[r2SCAN+rVV10 on rescaled rev-vdW-DF2 geometries] inward diffusion of C at the Ru(10-10) surface, 1.4 C atoms/nm², from its most stable site on the surface to that up to 2.15 Å deep (remark: a lower route may have been missed): overall barrier (without zero-point energy) = 0.97 eV
[r2SCAN molecular dynamics] 4H-SiC(0001), with one OH on each top Si atom, recoil ejection of OH from the surface, single 6.957 eV recoil event, entire OH fragment knocked perpendicularly away from the surface, initially held by 1 O–Si bond with its O atom 0.41 Å lower than the highest atom, lateral cell area 0.98 nm², 0 K: greatest force pulling the OH back = 4.24 eV/Å, rise of the OH at the greatest force = 0.44 Å, angle of its flight from the normal (as the OH comes clear) = 12 degrees, kinetic energy of its lateral motion (as the OH comes clear) = 0.04 eV, kinetic energy of its rotation and vibration (as the OH comes clear) = 0.01 eV, kinetic energy of the slab (as the OH comes clear) = 0.29 eV
[ωB97M-V//r2SCAN+rVV10] α-AlF₃(112̄0) surface, reaction Al* + 3 F* + 2 H(Me2amd)(g) → Al vacancy + AlF(Me2amd)2(g) + 2 HF(g) (Me2amd = N,N'-dimethylacetamidinate) at a top Al atom (originally bonded to 5 F), 1.39 nm² surface cell (remark: r2SCAN+rVV10 missed its lab check on which materials etch): overall reaction energy per atom removed = 4.27 eV
[LAK on r2SCAN geometries] amorphous In-Ga-Zn-O (In:Ga:Zn = 2:3:1), O atom (neighbours Ga at 1.86 Å (which has 3 O), Zn at 1.89 Å (3 O), In at 2.11 Å (5 O); 2.09 Å from the defect) at an O vacancy holding one H (charge +1; as H on metal; the missing O was bonded to 2 In, 1 Ga and 1 Zn; nearest metals Ga at 1.8 Å, In at 2.1 Å, Zn at 2.5 Å, In at 2.5 Å and In at 3.6 Å) (remark: such values missed their lab check; a learned potential made the glass): quadrupole coupling C_Q of ¹⁷O = 4.87 MHz, field-gradient asymmetry η = 0.23
[DFT (LDA)] rutile-phase TiO₂ with 4 substitutional Ge on the Ti sublattice per 8-formula-unit supercell, SQS, no configurational averaging, zero stress, space group: Cm, axes: ideal rutile cell, a ≤ b (remark: the same calculation in r2SCAN+rVV10 missed its lab check; the cell is polar, so this may be a frozen ferroelectric's response; undoped rutile TiO2 comes out much too soft): soft-mode frequency along a = 76 cm-1, soft-mode frequency along b = 76 cm-1, soft-mode frequency along c = 171 cm-1, soft-mode share of the ionic permittivity along a = 0.27, soft-mode share of the ionic permittivity along b = 0.27, soft-mode share of the ionic permittivity along c = 0.15
[RPBE//rev-vdW-DF2] the reaction CH2CNC* → CH2C* + CN* on Co(0001): activation barrier from the adsorbed reactant = 0.27 eV
[harmonic transition-state theory on r2SCAN+rVV10//rev-vdW-DF2] MoF₂* + H* → MoF* + HF* on Si-terminated Mo₃Si(110) (remark: the same calculation in rev-vdW-DF2 missed its lab check on barriers; the saddle is only one stage's, and another may be higher; DFT didn't follow the whole path): log10 of the forward rate constant in s⁻¹ (200 °C, per site at unit coverages) = -0.3, log10 of the forward rate constant in s⁻¹ (300 °C, per site at unit coverages) = 2.1, log10 of the forward rate constant in s⁻¹ (400 °C, per site at unit coverages) = 3.8, log10 of the backward rate constant in s⁻¹ (300 °C, per site at unit coverages) = 6.0
[r2SCAN+rVV10] In(acac)3 adsorbed on α-cristobalite SiO2(101) with 4.9 single silanols per nm², intact molecule, surface coverage 0.61 nm^-2 (remark: this method missed its lab check): adsorption energy (negative if bound) = -1.51 eV
[DFT-HSE06] interstitial hydrogen near the SiO₂/Si(111) heterointerface, d = 5.3 Å from interface 2 into a-SiO₂, bonding: 1 O (q = +1), 1 Si (q = -1) (remark: one site in one model): net spin moment (charge state -1) = 0.00 μB, length of the H atom's shortest bond, to Si (charge state -1) = 1.501 Å, intrinsic atomic orbital (IAO) charge of the H atom (charge state -1) = -0.24 e
[r2SCAN+rVV10] a-SiOCN (11 at.% H, Si₄₀O₄₀N₁₈C₁₀H₁₄ supercell), reaction Si-O + NH3 → Si-NH2 + H-O of one molecule with one Si-O bond, at one 1.68 Å bond picked for a low transition state, with the attacked Si bonded to 2 O, 1 N and 1 C, and the leaving O to 2 Si at an angle of 153° to the bond (remark: not checked against measurements; the glass is a bond-switching model; other bonds change too): energy of the molecule beside the bond before it reacts (relative to the free gas and the empty glass) = -0.39 eV
[HSE06 on r2SCAN geometries] zinc-blende SiC (3C, F-43m) with 3.12% Sn substitution on the C sublattice (1.5×10²¹ dopants/cm³), neutral dopants arranged periodically, fixed undoped r2SCAN cell, without spin-orbit interaction (remark: not checked against measurements): shift of the conduction band edge on doping (aligned at the host's cores) = -0.028 eV, spectral weight kept by the conduction band edge = 96 %, share of the conduction band edge on Sn = 3.8 %
[DFT-r2SCAN] Al2 Au1 in Fm3̄m, Cl at a vacancy trap on the Al sublattice, Cl coordinated by 4 Au and 6 Al: vibrational energy ħω of Cl in the fixed host (lowest of three modes) = 16 meV, vibrational energy ħω of Cl in the fixed host (middle of three modes) = 16 meV, vibrational energy ħω of Cl in the fixed host (highest of three modes) = 16 meV
[ωB97M(2)//PBE0-D3(BJ)] gas-phase reaction MoO2(tBu-amd)2 + H2 → MoO2H(tBu-amd) + HtBu-amd, tBu-amd: N,N'-di-tert-butylacetamidinato (remark: not checked against measurements): activation enthalpy at 298 K (one step, from separated reactants) = 149.2 kJ/mol
[LDA on r2SCAN+rVV10 geometries] a free-standing (011) film of 8 cation layers cut from monoclinic (P21/c) HfO2, with 3 HCl taken up on each face per 37 Å² cell (remark: not checked against measurements): surface energy (mean of both faces, relative to the crystal and free HCl at 0 K) = -0.46 J/m2, energy relative to the bulk monoclinic (P21/c) phase and free HCl at 0 K = -134.6 meV per cation, energy change from the bare film (per HCl taken up, negative if favorable) = -1.780 eV
[r2SCAN ΔSCF on HSE06 geometries] m-HfO₂(001)/a-SiO₂ heterostructure, Si atom (bonded to 4 O at 1.59 to 1.69 Å; 5.5 Å from the defect's centre; 1.2 Å into the amorphous SiO2 from the interface) at interstitial H (charge +1; 0.4 Å into the amorphous SiO2 from the interface) in a stack (remark: atoms' shifts narrowly missed their lab check; one small model of the interface; the frozen core made Si's shifts 12% too large in test molecules): core-level Si 2p binding-energy shift (relative to the mean line inside the amorphous SiO2 without the defect) = 0.07 eV
[r2SCAN+rVV10] AlCl₃ on the unpassivated (111) face of bixbyite-phase Y₂O₃, intact molecule, surface coverage 0.52 nm^-2 (remark: not checked against measurements; at best metastable, as a reacted form is lower in r2SCAN+rVV10): adsorption energy (against half a free Al2Cl6 molecule) = -3.38 eV